DFT results

Compound & Symmetry & Functional & Remark & Energy of mixing from HfTa3O8 and HfTa3Se8 in the Pmmm structure [meV/atom] \\
\hline
HfTa$_3$Se$_3$O$_5$ & Pmm2 & DFT-PBEsol & doubtful: the cell and its end members may not have kept one structure & 95.72 \\
HfTa3Se5O3 & Pmm2 & MACE-MPA-0 (machine-learned potential) & doubtful: the cell and its end members may not have kept one structure & 92.03 \\